Simulation summary

Crystal, Space group, System, Method, Remark, Result
zincblende AsIn, #216, "In-site Nb (Nb_In), 25% Nb doping", PBEsol+DMFT, -, largest paramagnetic-state d-shell local moment at long times 1.397 μ_B; largest instantaneous d-shell magnetic moment 2.096 μ_B
Fe8Ni, I4/mmm, "(110) surface, 11.9 Å film", PBEsol+DMFT, -, largest paramagnetic-state d-shell local moment at long times 2.526 μ_B; largest instantaneous d-shell magnetic moment 2.748 μ_B
Ge₄LaRh₆, #187, -, PBEsol+DMFT, -, largest paramagnetic-state d-shell local moment at long times 0.057 μ_B; largest instantaneous d-shell magnetic moment 1.197 μ_B
MnNi₂Zn, #225, "(110) surface plane, 6.0 Å thick film", PBEsol+DMFT, -, largest paramagnetic-state d-shell local moment at long times 3.782 μ_B; largest instantaneous d-shell magnetic moment 3.875 μ_B
Heusler MnCo2Si, Fm-3m, "Zn substituting for Co, 1 in 16", PBEsol+DMFT, -, largest paramagnetic-state d-shell local moment at long times 3.284 μ_B; largest instantaneous d-shell magnetic moment 3.487 μ_B
ordered Co₂FeSi₀.₂₅Ge₀.₇₅, #221, -, PBEsol+DMFT, -, largest paramagnetic-state d-shell local moment at long times 2.546 μ_B; largest instantaneous d-shell magnetic moment 2.735 μ_B
Mg₅Ni₃O₈, #166, "neutral vacancy on the O sublattice (V_O) (next to 4 Mg and 2 Ni), 32-site supercell", PBEsol+DMFT, -, largest paramagnetic-state d-shell local moment at long times 1.894 μ_B; largest instantaneous d-shell magnetic moment 1.921 μ_B
As₃Fe₂Ti₄, #38, -, PBEsol+DMFT, -, largest paramagnetic-state d-shell local moment at long times 1.158 μ_B; largest instantaneous d-shell magnetic moment 1.998 μ_B; quasiparticle mass renormalisation 2.539
Ti4VN4, I4/m, "(001) surface, 4.2 Å film", PBEsol+DMFT, -, largest paramagnetic-state d-shell local moment at long times 0.837 μ_B; largest instantaneous d-shell magnetic moment 2.047 μ_B; quasiparticle mass renormalisation 1.614
PtS₂Se₂V, #12, "free-standing 2D crystal, 2-layer slab", PBEsol+DMFT, -, largest paramagnetic-state d-shell local moment at long times 0.811 μ_B; largest instantaneous d-shell magnetic moment 1.941 μ_B; quasiparticle mass renormalisation 1.681
CGaMnV, #164, "Mn-site Ti (Ti_Mn), on 1 of 8 sublattice sites", PBEsol+DMFT, -, largest paramagnetic-state d-shell local moment at long times 1.465 μ_B; largest instantaneous d-shell magnetic moment 2.319 μ_B
Cu₂LaO₄, #88, "neutral vacancy on the Cu sublattice (V_Cu), 28-site supercell", PBEsol+DMFT, -, largest paramagnetic-state d-shell local moment at long times 0.564 μ_B; largest instantaneous d-shell magnetic moment 0.870 μ_B
D03 Fe₃Ge, -, "Fe-site Na (Na_Fe) (next to 4 Fe and 4 Ge), on 1 of 24 sublattice sites", PBEsol+DMFT, -, largest paramagnetic-state d-shell local moment at long times 2.445 μ_B; largest instantaneous d-shell magnetic moment 2.674 μ_B
Fe₅Pt, #166, "(112̄0) surface plane, 5.8 Å thick film", PBEsol+DMFT, not the ground state, largest paramagnetic-state d-shell local moment at long times 2.763 μ_B; largest instantaneous d-shell magnetic moment 2.912 μ_B
Co₂Fe₂Mn, #12, -, PBEsol+DMFT, -, largest paramagnetic-state d-shell local moment at long times 0.754 μ_B; largest instantaneous d-shell magnetic moment 2.129 μ_B; quasiparticle mass renormalisation 1.900
NiS₂, -, "slab model of the (100) surface, thickness ≈ 9 Å, Se substituted for the outermost S", PBEsol+DMFT, -, largest paramagnetic-state d-shell local moment at long times 0.298 μ_B; largest instantaneous d-shell magnetic moment 1.108 μ_B; quasiparticle mass renormalisation 1.607